Computed values

When Ca2LuWO6 (space group C2/m) (keeping the Sr2LuWO6 lattice) is calculated with r2SCAN meta-GGA, the softest optical mode frequency at q = 0 (negative if unstable) is 82.05 1/cm. We ran DFT (PBEsol) on inverse Heusler Fe2CoSi (space group F-43m) and found that its ΔE_f is -0.42 eV per atom.